Computed values

orthorhombic Ag3P2O7 [Imma] / DFT-r2SCAN / band gap pressure coefficient -22.5 meV/GPa / theoretical band gap volume deformation potential 1.35 eV / theoretical hydrostatic deformation potential of the lowest direct gap (dE/d ln V) 1.35 eV / relative change in magnetic moment per unit volumetric strain, (dM/M)/(dV/V) 0.66 / bulk modulus 59.9 GPa
Ba2HfP2N6 [R-3m] / DFT-r2SCAN / band gap pressure coefficient -4.8 meV/GPa / theoretical band gap volume deformation potential 0.49 eV / theoretical hydrostatic deformation potential of the lowest direct gap (dE/d ln V) 0.49 eV / bulk modulus 101 GPa
monoclinic MnTiO3 (manganese titanium oxide) [C2/m] / r²SCAN+U / band gap pressure coefficient -24.7 meV/GPa / theoretical band gap volume deformation potential 2.52 eV / theoretical hydrostatic deformation potential of the lowest direct gap (dE/d ln V) 2.56 eV / relative change in magnetic moment per unit volumetric strain, (dM/M)/(dV/V) 0.08 / bulk modulus 102 GPa [experiment: MnTiO3 (LiNbO3 structure (MnTiO3-II), R3c): bulk modulus 158 GPa (single crystal, isothermal, K' assumed 4, diamond anvil cell XRD)]
monoclinic Ca2Ru3O8 (calcium ruthenium oxide) [C2/m] / DFT-r2SCAN / band gap pressure coefficient -13.0 meV/GPa / theoretical band gap volume deformation potential 1.74 eV / theoretical hydrostatic deformation potential of the lowest direct gap (dE/d ln V) 1.89 eV / relative change in magnetic moment per unit volumetric strain, (dM/M)/(dV/V) 0.11 / bulk modulus 134 GPa